Calculated properties

Q: What does DFT-r2SCAN give for Y4PdIn12 [Im-3m]?
A: The ρ is 7.46 g/cm³, the decomposition energy ΔEd (compound minus competing phases) is 34 meV/atom, the E_coh is 3.44 eV per atom and the DOS at EF is 0.22 per eV per atom.